Calculated properties

Sn₄SSe₂Te (No. 47) was studied in DFT (LDA) (remark: without LO-TO splitting), where its highest zone-center phonon frequency equals 169 cm-1.